DFT results

## 4H-SiC [P63mc], vacancy of Si next to interstitial H, 4H polytype, charge 0, spin 3/2, on the hexagonal site of Si, about C3v symmetry
DD-PBE0 on HSE06 geometries results
remark: such values missed their lab check; a state with opposed spins is lower; not HSE06's ground state; not corrected for spin contamination
ZFS parameter D (spin-spin only): 1310 MHz
magnitude of the zero-field splitting parameter E (spin-spin contribution only): 0.00 MHz